First-principles data

2H-MoTe2 (P63/mmc, No. 194), holes; HSE06 + spin-orbit coupling; peak τ-scaled power factor σS²/τ at room temperature 12 ×10¹⁰ W/(m K² s); peak τ-scaled power factor σS²/τ at 600 K 25 ×10¹⁰ W/(m K² s); peak τ-scaled power factor σS²/τ at 900 K 42 ×10¹⁰ W/(m K² s)
Mg2ZnWN4 (I-42m); r²SCAN; high-frequency dielectric constant 5.21; lattice contribution to the permittivity ε_latt 5.05; refraction index 2.28; double refraction 0.196; R (below Eg) 0.153; clamped-ion polarisability 14.1 Å³ per formula unit
beta-Li3PO4, T/K = 300; r²SCAN; lattice thermal conductivity 17 W m⁻¹ K⁻¹; isotopically pure lattice thermal conductivity 17 W m⁻¹ K⁻¹; lattice thermal conductivity κL for 100 nm grains 10 W m⁻¹ K⁻¹; phonon thermal diffusivity 6.0 mm²/s; heat capacity at constant volume (Cv) 2.79 MJ/(m³ K); specific-heat-weighted anharmonic phonon linewidth in percent of frequency 1.1
Ag2 Cd1 S3 Se1 Si1 (Cm, No. 8), electrons; r2SCAN + spin-orbit coupling; peak τ-scaled power factor σS²/τ at room temperature 1.8 ×10¹⁰ W/(m K² s); peak τ-scaled power factor σS²/τ at 600 K 4.9 ×10¹⁰ W/(m K² s); peak τ-scaled power factor σS²/τ at 900 K 8.7 ×10¹⁰ W/(m K² s)
BaPdSi3 (I4mm); r²SCAN; relative change in cell parameter a (%) for a relative volume change of 1% 0.29; percentage change in lattice constant c for a volume change of 1% 0.42
Bi1 In1 O4 (P2/c, No. 13), electrons; HSE06 + spin-orbit coupling; peak τ-scaled power factor σS²/τ at room temperature 1.7 ×10¹⁰ W/(m K² s); peak τ-scaled power factor σS²/τ at 600 K 4.6 ×10¹⁰ W/(m K² s); peak τ-scaled power factor σS²/τ at 900 K 8.2 ×10¹⁰ W/(m K² s)
Mg1 Mn1 N2 (R-3m, No. 166); r²SCAN; magnetic moment per atom 0.00 μB per atom
Al6 Ge5 (R-3c, No. 167), holes; HSE06 + spin-orbit coupling; thermopower at 900 K for a doping level of 1e+18 cm⁻³ 108 μV/K; thermopower at 900 K for a doping level of 1e+19 cm⁻³ 418 μV/K; thermopower at 900 K for a doping level of 1e+20 cm⁻³ 262 μV/K; thermopower at 900 K for a doping level of 1e+21 cm⁻³ 139 μV/K
Ag2 K1 S4 Sb1 (I-42m, No. 121); r2SCAN+rVV10; calculated band-gap energy 0.59 eV
Bi4 O11 V2 (Cm, No. 8); r²SCAN; calculated lowest direct energy gap with spin–orbit effects 2.68 eV
Ba2 Fe1 O6 Ta1 (Fm-3m, No. 225); r2SCAN+U; root-mean-square displacement of Ba along one axis at 298 K 0.071 Å; root-mean-square displacement of Fe along one axis at 298 K 0.066 Å; root-mean-square displacement of Ta along one axis at 298 K 0.052 Å; root-mean-square displacement of O along one axis at 298 K 0.079 Å
Al8 Fe4 U1 (I4/mmm, No. 139); GGA-PBEsol; 300 K current-weighted mean free path of conduction electrons 5.5 nm; current spin polarization (majority spin positive) -46 %
Li1 P1 Zn1 (F-43m, No. 216); r²SCAN; largest thickness-shear coupling k² 5.3 %; thin-film piezo coefficient e31f (max.) 0.66 C m⁻²; energy harvesting figure of merit in the optimum orientation 3.4 GPa
Rb2LiPO4 (Cmc21); r²SCAN; enthalpy of formation -2.46 eV per atom
Co4 Cu1 Ga1 Se8 (F-43m, No. 216), T/K = 300; r²SCAN; 50% thermal conductivity accumulation frequency 52 cm^-1; 90% thermal conductivity accumulation frequency 119 cm^-1
A15 Mo3Si (Pm-3n); r²SCAN; root-mean-square displacement of Mo along one axis at 0 K 0.031 Å; root-mean-square displacement of Si along one axis at 0 K 0.046 Å
HoNi2Si2 (I4/mmm); r²SCAN; superconducting gap Δ neglecting 4f magnetic moments 0.099 meV; superconducting penetration depth λL (4f moments omitted) 46 nm; coherence length ξ neglecting 4f moments 690 nm; γ (with electron-phonon mass enhancement) 12 mJ/(K² mol of formula units); spin-summed density of states at the Fermi energy 0.68 per eV per atom; ħω_p 5.1 eV
S2 W1 (P-6m2, No. 187); r2SCAN+rVV10 and r2SCAN; average longitudinal optical (LO) phonon energy 45 meV
HfTiS6 (Pm); r2SCAN+rVV10 and r2SCAN (remark: signs depend on the cell's orientation); piezoelectric charge coefficient d31 -0.4 pC/N; piezoelectric charge coefficient d32 -0.1 pC/N; piezoelectric charge coefficient d33 2.0 pC/N; piezoelectric charge coefficient d35 -0.3 pC/N
HfTi2Ni4Sb4 (I-42m), at 600 K; r²SCAN; 50% thermal conductivity accumulation frequency 53 cm^-1; 90% thermal conductivity accumulation frequency 122 cm^-1
B2 Fe1 Mn1 (Amm2, No. 38); r²SCAN; u_rms(B) along a at 298 K 0.058 Å; u_rms(B) along b at 298 K 0.065 Å; rms thermal displacement of B atoms parallel to c at 298 K 0.064 Å
Ba3 O4 P2 Se4 (P-1, No. 2); r²SCAN; calculated smallest direct gap 1.76 eV
β-KBiP2Se6; r2SCAN+rVV10; u_rms(K) along a at 298 K 0.180 Å; u_rms(K) along b at 298 K 0.169 Å; rms thermal displacement of K atoms parallel to c at 298 K 0.171 Å; u_rms(Bi) along a at 298 K 0.150 Å; u_rms(Bi) along b at 298 K 0.144 Å; rms thermal displacement of Bi atoms parallel to c at 298 K 0.168 Å
bridgmanite (MgSiO3), electrons; HSE06 + spin-orbit coupling; thermopower at 600 K for a doping level of 1e+18 cm⁻³ -476 μV/K; thermopower at 600 K for a doping level of 1e+19 cm⁻³ -281 μV/K; thermopower at 600 K for a doping level of 1e+20 cm⁻³ -112 μV/K